r2SCAN run on Sn at the (20-21)[1-210] symmetric tilt grain boundary in hcp Ru, most stable site, one solute atom per 0.72 nm² finished: d_min(Sn-Ru) at the Sn solute = 2.74 angstrom, Bader charge on the Sn solute atom = 0.60 e, Sn solute Voronoi volume = 15.7 Å³